Computed values

Cu₂O(100) model of the Cu native oxide, with 5.6 bridging OH sites per nm², reaction Mo(cht)(CO)3 → Mo(cht)(CO)2* + CO (Mo(cht)(CO)3 = tricarbonyl(cycloheptatriene)molybdenum), slab cell with a surface area of 1.43 nm² | r2SCAN+rVV10 | dTS(Mo–O) of the bond formed in the reaction 2.37 Å | Mo–C separation at the saddle point for the bond that breaks 2.70 Å | lower bound on the imaginary frequency of the transition state 78 1/cm | zero-point correction to the TS energy referenced to the separated reactants -0.02 eV
clean tantalum (110) surface, reaction MoOCl4 → MoCl4* + O*, slab cell with a surface area of 1.23 nm² | r2SCAN+rVV10 | Mo–O separation at the saddle point for the bond that breaks 2.86 Å | lower bound on the imaginary frequency of the transition state 174 1/cm